Relaxed structures from a DFT study of Cr on Si's site at the Si core of the Lomer edge dislocation in SiC (F-43m)

They can include metastable forms and reference structures, such as a clean host or a free molecule. Learned potentials proposed many of the starting structures, and made any amorphous part.

The defect in the dipole's cell (C280CrSi279, net moment 2 μB), relaxed in r2SCAN:
560
Lattice="15.3561 -15.482 -1.5404 15.3562 15.482 1.5401 0 0 12.3218" pbc="T T T"
Si 15.31 -13.822 0
C 13.914 -12.653 0
C 16.966 -12.727 0
Si 15.747 -9.398 0
Si 18.829 -9.445 0
Si 12.737 -9.319 0
Si 9.729 -9.207 0
C 20.434 -8.357 -0.001
C 14.277 -8.265 0
C 17.315 -8.306 -0.001
C 8.188 -8.194 0
C 11.27 -8.207 0
Si 6.648 -5.161 0.001
Si 9.726 -5.16 0
Si 12.733 -5.069 0
Si 15.731 -4.989 0
Si 18.821 -4.95 0
Si 21.966 -4.881 0
Si 25.121 -4.881 0
C 8.187 -4.176 0
C 5.175 -4.061 0.001
C 11.195 -4.055 0
C 14.164 -3.905 0
C 17.215 -3.861 0
C 20.339 -3.792 0
C 26.746 -3.792 0
C 23.543 -3.694 0
Si 7.024 -1.038 -0.011
Si 9.333 -1.028 -0.003
Si 4.155 -0.691 0.004
Si 12.197 -0.673 -0.001
Si 1.115 -0.588 0.001
Si 15.251 -0.582 0
Si 18.356 -0.516 0
Si 28.728 -0.518 0
Si 21.55 -0.365 0
Si 25.535 -0.365 0
C 15.064 -14.908 1.541
Si 14.073 -11.565 1.54
Si 17.122 -11.633 1.54
C 18.758 -10.561 1.541
C 15.663 -10.49 1.54
C 12.677 -10.374 1.541
Si 8.188 -7.182 1.541
Si 11.272 -7.185 1.541
Si 14.286 -7.195 1.54
Si 17.325 -7.194 1.54
Si 20.436 -7.206 1.54
Si 23.544 -7.209 1.54
C 6.641 -6.175 1.541
C 9.734 -6.175 1.541
C 12.777 -6.116 1.54
C 15.788 -6.082 1.54
C 18.868 -6.077 1.54
C 21.988 -6.037 1.54
Si 8.187 -3.171 1.538
Si 5.247 -3.017 1.54
Si 11.122 -3.011 1.539
Si 14.04 -2.82 1.54
Si 17.096 -2.759 1.54
Si 20.256 -2.667 1.54
Si 26.829 -2.668 1.54
Si 23.543 -2.538 1.54
C 6.769 -2.046 1.54
C 9.6 -2.041 1.537
C 3.918 -1.768 1.545
C 12.445 -1.756 1.54
C 15.465 -1.67 1.54
C 18.56 -1.612 1.54
C 28.525 -1.613 1.541
C 21.771 -1.481 1.54
C 25.314 -1.481 1.54
Si 6.219 1.437 1.54
Si 10.145 1.437 1.539
Si 3.04 1.592 1.54
Si 13.331 1.598 1.54
Si 16.42 1.662 1.54
Si 19.44 1.757 1.54
Si 27.647 1.757 1.54
Si 22.255 2.085 1.54
Si 24.833 2.085 1.54
C 8.196 2.411 1.538
C 4.771 2.655 1.546
C 11.6 2.657 1.54
C 14.766 2.758 1.54
C 17.817 2.829 1.54
C 20.702 3.048 1.54
C 26.386 3.048 1.54
C 23.544 3.322 1.54
Si 6.626 5.94 1.539
Si 9.761 5.951 1.544
Si 12.907 6.041 1.542
Si 15.986 6.085 1.541
Si 18.995 6.163 1.54
Si 22.003 6.275 1.54
C 8.19 7.109 1.541
C 11.304 7.133 1.543
C 14.42 7.178 1.541
C 17.456 7.218 1.541
C 20.462 7.275 1.541
Si 18.994 10.408 1.541
Si 12.91 10.533 1.541
Si 15.997 10.491 1.541
C 14.514 11.62 1.541
C 17.562 11.571 1.541
Si 15.312 -13.822 3.081
C 13.915 -12.653 3.081
C 16.967 -12.726 3.081
Si 15.746 -9.397 3.081
Si 18.826 -9.442 3.081
Si 12.737 -9.319 3.081
Si 9.729 -9.207 3.081
C 20.432 -8.355 3.081
C 14.276 -8.264 3.081
C 17.313 -8.305 3.081
C 8.188 -8.194 3.081
C 11.27 -8.206 3.081
Si 6.65 -5.16 3.08
Si 9.726 -5.159 3.08
Si 12.734 -5.069 3.08
Si 15.731 -4.989 3.081
Si 18.821 -4.95 3.081
Si 21.966 -4.881 3.081
Si 25.121 -4.88 3.081
C 8.187 -4.173 3.08
C 5.178 -4.058 3.081
C 11.195 -4.055 3.08
C 14.164 -3.905 3.08
C 17.215 -3.861 3.081
C 20.339 -3.792 3.081
C 26.747 -3.792 3.081
C 23.543 -3.694 3.081
Si 7.037 -1.037 3.08
Si 9.337 -1.035 3.08
Si 4.172 -0.682 3.08
Si 12.199 -0.676 3.08
Si 1.121 -0.586 3.081
Si 15.251 -0.583 3.081
Si 18.356 -0.516 3.081
Si 28.73 -0.517 3.081
Si 21.55 -0.365 3.081
Si 25.536 -0.365 3.081
C 5.893 0.376 3.084
C 10.48 0.379 3.081
C 2.795 0.512 3.081
C 13.578 0.515 3.081
C 16.666 0.576 3.081
C 19.762 0.672 3.081
C 27.325 0.672 3.081
C 22.725 1.068 3.081
C 24.362 1.068 3.081
Si 8.189 3.577 3.08
Si 4.905 3.762 3.083
Si 11.47 3.762 3.081
Si 14.61 3.85 3.081
Si 17.659 3.918 3.081
Si 20.61 4.1 3.081
Si 26.478 4.1 3.081
Si 23.544 4.287 3.081
C 6.596 4.781 3.08
C 9.781 4.784 3.081
C 12.973 4.922 3.081
C 16.069 4.993 3.081
C 19.055 5.108 3.081
C 22.014 5.269 3.081
C 25.074 5.27 3.081
Si 11.298 8.28 3.082
Si 14.407 8.289 3.081
Si 17.444 8.285 3.081
Si 20.459 8.296 3.081
C 9.743 9.446 3.081
C 12.865 9.408 3.082
C 15.943 9.398 3.081
C 18.953 9.363 3.082
Si 14.631 12.721 3.081
Si 17.683 12.654 3.083
C 16.261 13.807 3.082
C 15.064 -14.908 4.621
Si 14.073 -11.565 4.621
Si 17.122 -11.633 4.621
C 18.758 -10.561 4.62
C 15.663 -10.49 4.621
C 12.677 -10.374 4.621
Si 8.188 -7.182 4.621
Si 11.272 -7.185 4.621
Si 14.286 -7.195 4.621
Si 17.325 -7.194 4.621
Si 20.436 -7.206 4.621
Si 23.544 -7.209 4.621
C 6.642 -6.174 4.621
C 9.734 -6.173 4.621
C 12.777 -6.116 4.621
C 15.788 -6.082 4.621
C 18.868 -6.077 4.621
C 21.989 -6.037 4.621
Si 8.187 -3.171 4.621
Si 5.25 -3.016 4.621
Si 11.124 -3.013 4.621
Si 14.041 -2.821 4.621
Si 17.097 -2.759 4.621
Si 20.256 -2.668 4.621
Si 26.83 -2.667 4.621
Si 23.543 -2.538 4.621
C 6.77 -2.046 4.621
C 9.603 -2.045 4.621
C 3.927 -1.761 4.621
C 12.446 -1.757 4.621
C 15.465 -1.67 4.621
C 18.56 -1.612 4.621
C 28.527 -1.613 4.621
C 21.771 -1.481 4.621
C 25.315 -1.481 4.621
Si 6.234 1.438 4.621
Si 10.144 1.436 4.621
Si 3.045 1.596 4.621
Si 13.33 1.598 4.621
Si 16.419 1.662 4.621
Si 19.44 1.758 4.621
Si 27.648 1.757 4.621
Si 22.255 2.085 4.621
Si 24.833 2.085 4.621
C 8.188 2.409 4.621
C 4.778 2.655 4.621
C 11.598 2.656 4.621
C 14.765 2.757 4.621
C 17.817 2.829 4.621
C 20.702 3.047 4.621
C 26.386 3.048 4.621
C 23.544 3.322 4.621
Si 6.622 5.944 4.621
Si 9.755 5.945 4.621
Si 12.905 6.04 4.621
Si 15.985 6.085 4.621
Si 18.995 6.162 4.621
Si 22.003 6.275 4.621
C 8.188 7.109 4.621
C 11.3 7.129 4.621
C 14.418 7.177 4.621
C 17.455 7.217 4.621
C 20.462 7.275 4.621
Si 18.996 10.41 4.621
Si 12.91 10.533 4.621
Si 15.998 10.491 4.622
C 14.515 11.62 4.621
C 17.564 11.572 4.622
Si 15.31 -13.822 6.161
C 13.914 -12.653 6.161
C 16.966 -12.727 6.161
Si 15.747 -9.398 6.161
Si 18.829 -9.445 6.161
Si 12.737 -9.319 6.161
Si 9.729 -9.207 6.161
C 20.434 -8.357 6.162
C 14.277 -8.264 6.161
C 17.315 -8.306 6.162
C 8.188 -8.194 6.161
C 11.271 -8.206 6.161
Si 6.65 -5.16 6.161
Si 9.726 -5.159 6.162
Si 12.734 -5.069 6.162
Si 15.731 -4.989 6.161
Si 18.821 -4.95 6.161
Si 21.966 -4.881 6.161
Si 25.121 -4.881 6.161
C 8.187 -4.173 6.162
C 5.178 -4.058 6.161
C 11.196 -4.055 6.162
C 14.164 -3.905 6.161
C 17.215 -3.861 6.161
C 20.34 -3.792 6.161
C 26.747 -3.792 6.161
C 23.543 -3.694 6.161
Si 7.037 -1.037 6.162
Si 9.337 -1.035 6.162
Si 4.172 -0.682 6.162
Si 12.199 -0.676 6.161
Si 1.121 -0.586 6.161
Si 15.251 -0.583 6.161
Si 18.356 -0.516 6.161
Si 28.73 -0.517 6.161
Si 21.551 -0.365 6.161
Si 25.536 -0.366 6.161
C 5.893 0.377 6.158
C 10.48 0.379 6.161
C 2.795 0.512 6.161
C 13.578 0.515 6.161
C 16.666 0.576 6.161
C 19.762 0.672 6.161
C 27.325 0.672 6.161
C 22.725 1.068 6.161
C 24.362 1.068 6.161
Si 8.189 3.577 6.162
Si 4.904 3.762 6.159
Si 11.47 3.762 6.161
Si 14.61 3.85 6.161
Si 17.659 3.917 6.161
Si 20.61 4.099 6.161
Si 26.478 4.1 6.161
Si 23.544 4.287 6.161
C 6.596 4.781 6.162
C 9.781 4.784 6.161
C 12.973 4.922 6.161
C 16.069 4.992 6.161
C 19.055 5.108 6.161
C 22.014 5.269 6.161
C 25.074 5.269 6.161
Si 11.298 8.28 6.16
Si 14.407 8.289 6.161
Si 17.445 8.286 6.161
Si 20.46 8.296 6.161
C 9.743 9.446 6.161
C 12.865 9.407 6.16
C 15.943 9.398 6.161
C 18.954 9.363 6.161
Si 14.633 12.722 6.161
Si 17.688 12.657 6.161
C 16.264 13.81 6.161
C 15.06 -14.909 7.701
Si 14.073 -11.565 7.701
Si 17.123 -11.636 7.703
C 18.763 -10.565 7.702
C 15.665 -10.491 7.702
C 12.677 -10.374 7.701
Si 8.188 -7.182 7.701
Si 11.272 -7.186 7.701
Si 14.287 -7.195 7.702
Si 17.326 -7.194 7.702
Si 20.437 -7.207 7.702
Si 23.545 -7.209 7.701
C 6.641 -6.175 7.701
C 9.734 -6.175 7.701
C 12.777 -6.117 7.702
C 15.788 -6.083 7.702
C 18.868 -6.077 7.702
C 21.989 -6.038 7.701
Si 8.187 -3.17 7.704
Si 5.247 -3.017 7.702
Si 11.122 -3.011 7.703
Si 14.04 -2.82 7.702
Si 17.096 -2.759 7.701
Si 20.256 -2.667 7.701
Si 26.829 -2.668 7.701
Si 23.543 -2.538 7.701
C 6.769 -2.047 7.702
C 9.6 -2.041 7.705
C 3.918 -1.768 7.697
C 12.445 -1.756 7.702
C 15.465 -1.67 7.701
C 18.56 -1.612 7.701
C 28.525 -1.613 7.701
C 21.771 -1.481 7.701
C 25.315 -1.481 7.701
Si 6.219 1.437 7.702
Si 10.145 1.437 7.702
Si 3.04 1.592 7.702
Si 13.331 1.598 7.702
Si 16.42 1.661 7.701
Si 19.44 1.757 7.701
Si 27.647 1.757 7.701
Si 22.255 2.085 7.701
Si 24.833 2.085 7.701
C 8.196 2.411 7.704
C 4.771 2.655 7.696
C 11.6 2.657 7.702
C 14.766 2.757 7.701
C 17.817 2.829 7.701
C 20.702 3.048 7.701
C 26.386 3.048 7.701
C 23.544 3.322 7.701
Si 6.626 5.94 7.703
Si 9.761 5.951 7.698
Si 12.907 6.041 7.7
Si 15.986 6.085 7.701
Si 18.995 6.163 7.701
Si 22.003 6.275 7.701
C 8.19 7.109 7.701
C 11.304 7.133 7.699
C 14.42 7.178 7.701
C 17.456 7.217 7.701
C 20.462 7.275 7.701
Si 18.996 10.409 7.701
Si 12.91 10.533 7.701
Si 15.998 10.491 7.7
C 14.515 11.62 7.701
C 17.563 11.571 7.7
Si 15.308 -13.824 9.242
C 13.913 -12.653 9.242
C 16.962 -12.731 9.241
Si 15.748 -9.398 9.242
Si 18.831 -9.446 9.241
Si 12.738 -9.319 9.242
Si 9.729 -9.207 9.242
C 20.435 -8.358 9.241
C 14.277 -8.265 9.242
C 17.316 -8.307 9.241
C 8.188 -8.194 9.242
C 11.271 -8.207 9.241
Si 6.648 -5.161 9.241
Si 9.726 -5.16 9.241
Si 12.733 -5.069 9.242
Si 15.731 -4.989 9.242
Si 18.821 -4.95 9.241
Si 21.966 -4.881 9.241
Si 25.121 -4.881 9.241
C 8.187 -4.176 9.241
C 5.175 -4.061 9.241
C 11.195 -4.055 9.242
C 14.164 -3.905 9.242
C 17.215 -3.861 9.242
C 20.34 -3.792 9.241
C 26.747 -3.792 9.241
C 23.543 -3.694 9.241
Si 9.333 -1.028 9.245
Si 4.155 -0.691 9.238
Si 12.197 -0.672 9.242
Si 1.115 -0.588 9.241
Si 15.251 -0.582 9.242
Si 18.356 -0.516 9.241
Si 28.728 -0.518 9.241
Si 21.55 -0.365 9.241
Si 25.535 -0.366 9.241
C 5.838 0.347 9.215
C 10.48 0.384 9.245
C 2.782 0.506 9.24
C 13.579 0.516 9.242
C 16.667 0.576 9.242
C 19.762 0.672 9.242
C 27.323 0.672 9.241
C 22.725 1.068 9.241
C 24.362 1.068 9.241
Si 8.224 3.582 9.244
Si 4.913 3.749 9.237
Si 11.482 3.765 9.241
Si 14.614 3.851 9.242
Si 17.661 3.918 9.242
Si 20.611 4.1 9.242
Si 26.478 4.1 9.241
Si 23.545 4.287 9.241
C 6.607 4.773 9.245
C 9.799 4.798 9.235
C 12.98 4.925 9.24
C 16.072 4.993 9.241
C 19.056 5.108 9.241
C 22.015 5.27 9.241
C 25.074 5.27 9.241
Si 11.299 8.28 9.241
Si 14.407 8.289 9.241
Si 17.445 8.285 9.241
Si 20.46 8.296 9.241
C 9.744 9.446 9.242
C 12.865 9.407 9.241
C 15.943 9.398 9.241
C 18.954 9.363 9.241
Si 14.631 12.721 9.241
Si 17.683 12.654 9.239
C 16.261 13.807 9.24
Si 7.024 -1.038 9.252
C 15.06 -14.909 10.782
Si 14.073 -11.565 10.782
Si 17.123 -11.636 10.78
C 18.763 -10.566 10.781
C 15.665 -10.491 10.781
C 12.677 -10.374 10.782
Si 8.188 -7.182 10.782
Si 11.272 -7.186 10.782
Si 14.287 -7.195 10.782
Si 17.326 -7.194 10.781
Si 20.437 -7.207 10.781
Si 23.545 -7.209 10.782
C 6.641 -6.175 10.782
C 9.734 -6.175 10.782
C 12.777 -6.117 10.782
C 15.788 -6.083 10.782
C 18.868 -6.077 10.781
C 21.989 -6.038 10.782
Si 8.185 -3.175 10.782
Si 5.242 -3.022 10.782
Si 11.121 -3.011 10.782
Si 14.039 -2.82 10.782
Si 17.096 -2.759 10.782
Si 20.256 -2.667 10.782
Si 26.829 -2.668 10.782
Si 23.543 -2.538 10.782
C 6.763 -2.058 10.782
C 9.597 -2.042 10.782
C 3.917 -1.768 10.782
C 12.444 -1.756 10.782
C 15.465 -1.67 10.782
C 18.56 -1.612 10.782
C 28.524 -1.614 10.782
C 21.771 -1.481 10.782
C 25.314 -1.481 10.782
Cr 6.328 1.456 10.782
Si 10.158 1.465 10.782
Si 3.035 1.58 10.782
Si 13.337 1.602 10.782
Si 16.422 1.662 10.782
Si 19.441 1.758 10.782
Si 27.646 1.757 10.782
Si 22.256 2.085 10.782
Si 24.832 2.085 10.782
C 8.331 2.444 10.782
C 4.747 2.641 10.782
C 11.624 2.661 10.782
C 14.772 2.758 10.782
C 17.819 2.829 10.782
C 20.703 3.048 10.782
C 26.386 3.048 10.782
C 23.544 3.322 10.782
Si 6.627 5.939 10.782
Si 9.763 5.951 10.782
Si 12.909 6.041 10.782
Si 15.987 6.085 10.782
Si 18.996 6.163 10.782
Si 22.003 6.275 10.782
C 8.191 7.109 10.782
C 11.305 7.133 10.782
C 14.421 7.178 10.782
C 17.457 7.218 10.782
C 20.462 7.275 10.782
Si 18.994 10.408 10.781
Si 12.91 10.533 10.782
Si 15.997 10.49 10.781
C 14.514 11.62 10.782
C 17.562 11.571 10.781
C 5.838 0.347 12.348
C 10.48 0.384 12.319
C 2.782 0.506 12.324
C 13.579 0.516 12.322
C 16.667 0.576 12.322
C 19.762 0.672 12.322
C 27.323 0.672 12.322
C 22.725 1.068 12.322
C 24.362 1.068 12.322
Si 8.224 3.582 12.32
Si 4.913 3.749 12.327
Si 11.482 3.765 12.322
Si 14.614 3.851 12.322
Si 17.661 3.918 12.322
Si 20.611 4.1 12.322
Si 26.478 4.1 12.322
Si 23.544 4.287 12.322
C 6.607 4.773 12.319
C 9.799 4.798 12.329
C 12.98 4.925 12.323
C 16.071 4.993 12.322
C 19.056 5.108 12.322
C 22.015 5.27 12.322
C 25.074 5.27 12.322
Si 11.299 8.28 12.323
Si 14.407 8.289 12.322
Si 17.444 8.285 12.322
Si 20.459 8.296 12.322
C 9.743 9.446 12.322
C 12.865 9.407 12.322
C 15.943 9.398 12.322
C 18.953 9.363 12.322
Si 14.63 12.721 12.322
Si 17.682 12.654 12.322
C 16.26 13.807 12.322
